Simulation summary

Crystal, System, Method, Remark, ¹⁷O quadrupole coupling constant (C_Q) [MHz]
amorphous InGaZnO4, "O atom (bonded to 1 In and 2 Ga; 2.97 Å from the defect) (the lower in coupling of 2 such) at an O vacancy holding one H (charge +1; as H on metal; the missing O was bonded to 2 In and 1 Ga; nearest metals Ga at 1.8 Å, In at 2.2 Å, In at 3.0 Å, Ga at 3.7 Å and Ga at 3.7 Å)", HSE06 on r2SCAN geometries, such values missed their lab check; a learned potential made the glass, 5.27